| crystal | system | functional | remark | impurity segregation energy at the most favourable site with respect to a substitutional lattice site in bulk NiSi (negative = exothermic) [eV] |
|---|---|---|---|---|
| Ru on the Si site at the (011) twin boundary in MnP-type NiSi | solute coverage of one atom per 0.66 nm² | RPBE | not checked against measurements | -0.16 |